First-principles data

Calculations on the (21-30) surface of MoTe (P63/m) with DFT-LDA yield a surface energy of 0.05 J/m². With r2SCAN+rVV10, we obtain for the Hf3Ti3Ru8Sn2(110) surface (Pm-3m, cubic) a surface energy of 2.63 J/m². Calculations on LiB4 (P2/m, monoclinic) with r²SCAN yield a net magnetic moment of 0.00 μB per atom. Calculations on Sr3Al2Hf2SiO12 (I4_1/acd, tetragonal) with HSE yield a formation energy of -3.29 eV per atom. With r2SCAN+rVV10, we obtain for HgGeTe (P3m1, trigonal) a net magnetic moment of 0.00 μB per atom. Calculations on double perovskite Ba2CaIrO6 with r²SCAN yield a shear modulus of 66 GPa and a Young's modulus of 168 GPa. With r2SCAN+rVV10, we obtain for In5RhTe3O18 (C2, monoclinic) a shear modulus of 72 GPa and a Young's modulus of 191 GPa. When ThIr2 (Fd-3m) is measured, the band gap is 0 eV (a metal, no gap). With GGA-PBEsol, we obtain for C15 ThIr2 (compare: mixture) a band gap in PBEsol of 0.00 eV.